Computed values

rev-vdW-DF2 predicts that cubic K₂TaBiO₆ (space group Fm3̄m) (remark: without LO-TO splitting) has an ω_max(Γ) of 811 1/cm.
r²SCAN predicts that chalcopyrite zinc tin diphosphide (+2.4% biaxial strain parallel to (100)) (remark: without LO-TO splitting) has an ω_max(Γ) of 344 1/cm.